HSE06 hybrid DFT gives Ge_{N} in AlN (charge +1, spin 1, about Cs symmetry, nucleus: Al with 4 N at 1.86 to 2.28 Å and 1 Ge at 2.42 Å, 2.42 Å from the atom with the most spin) (remark: the isotropic part lacks core polarization) a principal ²⁷Al hyperfine value (smallest in size) of 7.75 MHz, a principal ²⁷Al hyperfine value (middle in size) of -12.7 MHz and a principal ²⁷Al hyperfine value (largest in size) of -12.8 MHz.

HSE06 hybrid DFT predicts that Feᵢ in alpha-Al₂O₃ (space group R3̄c) (charge -1, spin 1/2, about C1 symmetry, nucleus: Al with 4 O at 1.78 to 2.20 Å and 1 Fe at 2.14 Å, 2.14 Å from the atom with the most spin) (remark: this charge is never the stable one; the isotropic part lacks core polarization) has a principal ²⁷Al hyperfine value (smallest in size) of -293 MHz, a principal ²⁷Al hyperfine value (middle in size) of -295 MHz and a principal ²⁷Al hyperfine value (largest in size) of -314 MHz.